Computed values

titanium trisulfide (TiS₃) (P2₁/m), Li interstitial (Liᵢ); a hydrogen-like model (on r2SCAN+rVV10's band mass) (remark: a hydrogen-like estimate); donor ionisation energy (EC − ED): 0.09 eV; deepest defect level measured from the nearest band edge: 0.09 eV
LiNb3Cl8 (Cmce), interstitial H; r2SCAN, against HSE06's band edges; donor ionisation energy (EC − ED): 0.89 eV; deepest defect level measured from the nearest band edge: 0.47 eV; acceptor level above the VBM: 1.23 eV; H⁺ interstitial formation energy at the valence band edge: 0.48 eV
chalcopyrite zinc silicon arsenide, Si-on-Zn antisite (Si_Zn); r2SCAN, against HSE06's band edges; donor ionisation energy (EC − ED): 0.51 eV; deepest defect level measured from the nearest band edge: 0.63 eV
Ag₂GeMgO₄ (I4̄), Cu interstitial (Cuᵢ); a hydrogen-like model (on r2SCAN's band mass) (remark: a hydrogen-like estimate); donor ionisation energy (EC − ED): 0.05 eV
monoclinic palladium diselenide, Br interstitial (Brᵢ); a hydrogen-like model (on r2SCAN's band mass) (remark: a hydrogen-like estimate); donor ionisation energy (EC − ED): 0.01 eV; deepest defect level measured from the nearest band edge: 0.01 eV
ZB indium(III) phosphide, substitutional Pd impurity at the In site (Pd_In); r2SCAN+rVV10, against HSE06's band edges; donor ionisation energy (EC − ED): 1.01 eV; acceptor level above the VBM: 0.77 eV; deepest defect level measured from the nearest band edge: 0.65 eV
Al₄Bi₂O₉ (Pbam), substitutional Pd impurity at the Al site (Pd_Al); r2SCAN, against HSE06's band edges; donor ionisation energy (EC − ED): 1.79 eV; acceptor level above the VBM: 2.81 eV; deepest defect level measured from the nearest band edge: 1.79 eV
Ba3Sc4O9 (R-3m), interstitial Se; r2SCAN, against HSE06's band edges; donor ionisation energy (EC − ED): 3.36 eV; acceptor level above the VBM: 2.78 eV; deepest defect level measured from the nearest band edge: 2.18 eV
GePdS₃ (C2/m), substitutional Cr impurity at the Ge site (Cr_Ge); r2SCAN+rVV10, against HSE06's band edges; donor ionisation energy (EC − ED): 1.92 eV; acceptor level above the VBM: 1.65 eV; deepest defect level measured from the nearest band edge: 0.57 eV
open-framework silicon (Si24), substitutional Se (Se_Si); r2SCAN, against HSE06's band edges; donor ionisation energy (EC − ED): 0.36 eV; deepest defect level measured from the nearest band edge: 0.36 eV
zinc azide (Zn(N₃)₂) (C2), H interstitial (Hᵢ); r2SCAN, against HSE06's band edges; donor ionisation energy (EC − ED): 2.28 eV; deepest defect level measured from the nearest band edge: 2.28 eV; acceptor level above the VBM: 2.71 eV; H⁺ interstitial formation energy at the valence band edge: -0.87 eV
K₂O₃Zn₂ (P2₁/c), Co interstitial (Coᵢ); r2SCAN, against HSE06's band edges; donor ionisation energy (EC − ED): 0.30 eV; deepest defect level measured from the nearest band edge: 1.54 eV
3C-SiC (F-43m), interstitial Ag; a hydrogen-like model (on r2SCAN's band mass) (remark: a hydrogen-like estimate); donor ionisation energy (EC − ED): 0.04 eV
magnesium heptaboride (MgB₇) (Imma), substitutional Mo impurity at the B site (Mo_B); r2SCAN, against HSE06's band edges; donor ionisation energy (EC − ED): 0.98 eV; acceptor level above the VBM: 1.70 eV; deepest defect level measured from the nearest band edge: 0.98 eV; photon energy ħω_max at the maximum of the defect emission band: 0.97 eV; classical barrier for nonradiative carrier capture: 1.12 eV
MoO₁₂Y₆ (R3̄), substitutional vanadium impurity at the Mo site; r2SCAN, against HSE06's band edges; donor ionisation energy (EC − ED): 2.44 eV; acceptor level above the VBM: 1.20 eV; deepest defect level measured from the nearest band edge: 1.20 eV
Hg₄MgSe₅ (I4̄m2), Na interstitial (Naᵢ); a hydrogen-like model (on r2SCAN+rVV10's band mass) (remark: a hydrogen-like estimate); donor ionisation energy (EC − ED): 0.00 eV; deepest defect level measured from the nearest band edge: 0.00 eV
HfN₂Zn (P3m1), Cu interstitial (Cuᵢ); r2SCAN, against HSE06's band edges; donor ionisation energy (EC − ED): 0.28 eV; acceptor level above the VBM: 3.18 eV; deepest defect level measured from the nearest band edge: 0.28 eV
Li₃PaS₄ (P2/c), substitutional Zr impurity at the Pa site (Zr_Pa); r2SCAN, against HSE06's band edges; donor ionisation energy (EC − ED): 1.86 eV; acceptor level above the VBM: 0.91 eV; photon energy ħω_max at the maximum of the defect emission band: 1.37 eV; classical barrier for nonradiative carrier capture: 0.56 eV
CaO3 (Aea2), Ag on Ca's site; r2SCAN, against HSE06's band edges; donor ionisation energy (EC − ED): 4.16 eV; acceptor level above the VBM: 1.40 eV; deepest defect level measured from the nearest band edge: 2.31 eV
O₂₀Sn₃Ti₇ (Cmmm), substitutional Co impurity at the Sn site (Co_Sn); r2SCAN, against HSE06's band edges; donor ionisation energy (EC − ED): 2.64 eV; acceptor level above the VBM: 1.11 eV; deepest defect level measured from the nearest band edge: 1.49 eV
In3GaO6 (Ia-3), interstitial Br; r2SCAN, against HSE06's band edges; donor ionisation energy (EC − ED): 1.04 eV; acceptor level above the VBM: 1.71 eV; deepest defect level measured from the nearest band edge: 1.04 eV
cotunnite-type calcium fluoride, Co interstitial (Coᵢ); r2SCAN, against HSE06's band edges; donor ionisation energy (EC − ED): 3.14 eV; acceptor level above the VBM: 8.34 eV; deepest defect level measured from the nearest band edge: 4.68 eV
tetragonal cadmium diphosphide, substitutional Sn impurity at the P site (Sn_P); r2SCAN, against HSE06's band edges; donor ionisation energy (EC − ED): 1.73 eV; acceptor level above the VBM: 0.94 eV; deepest defect level measured from the nearest band edge: 0.94 eV; photon energy ħω_max at the maximum of the defect emission band: 1.04 eV; classical barrier for nonradiative carrier capture: 1.71 eV
Mg2Si2As3P (C2), Ir on Si's site; r2SCAN, against HSE06's band edges; donor ionisation energy (EC − ED): 0.96 eV; acceptor level above the VBM: 1.48 eV; deepest defect level measured from the nearest band edge: 0.88 eV; photon energy ħω_max at the maximum of the defect emission band: 0.76 eV; classical barrier for nonradiative carrier capture: 0.74 eV
AgCuGaInTe₄ (I4̄), Be interstitial (Beᵢ); r2SCAN+rVV10, against HSE06's band edges; donor ionisation energy (EC − ED): 0.38 eV; deepest defect level measured from the nearest band edge: 0.38 eV
Bi₂₄O₄₁V₂ (P222), substitutional Ru impurity at the vanadium site (Ru_V); r2SCAN, against HSE06's band edges; donor ionisation energy (EC − ED): 1.47 eV; acceptor level above the VBM: 1.80 eV; deepest defect level measured from the nearest band edge: 1.32 eV; photon energy ħω_max at the maximum of the defect emission band: 0.79 eV; classical barrier for nonradiative carrier capture: 0.23 eV
BeZnGe2As4 (I-42m), interstitial Cl; a hydrogen-like model (on r2SCAN's band mass) (remark: a hydrogen-like estimate); donor ionisation energy (EC − ED): 0.01 eV; deepest defect level measured from the nearest band edge: 0.01 eV
monoclinic Lu2O3 (C2/m), interstitial Zn; r2SCAN, against HSE06's band edges; donor ionisation energy (EC − ED): 1.51 eV; deepest defect level measured from the nearest band edge: 1.51 eV
Mg₄Nb₂O₉ (P3̄c1), Ag interstitial (Agᵢ); r2SCAN, against HSE06's band edges; donor ionisation energy (EC − ED): 0.94 eV; deepest defect level measured from the nearest band edge: 1.77 eV
AgMg2AlTe4 (I-42m), Co on Al's site; r2SCAN+rVV10, against HSE06's band edges; donor ionisation energy (EC − ED): 2.49 eV; acceptor level above the VBM: 0.66 eV; deepest defect level measured from the nearest band edge: 0.66 eV
As₃Ba₃OTa (Pnma), substitutional Mn impurity at the Ta site (Mn_Ta); r2SCAN+rVV10, against HSE06's band edges; donor ionisation energy (EC − ED): 1.60 eV; acceptor level above the VBM: 0.91 eV; deepest defect level measured from the nearest band edge: 0.73 eV
InS (Pnnm), Si on S's site; r2SCAN, against HSE06's band edges; donor ionisation energy (EC − ED): 1.28 eV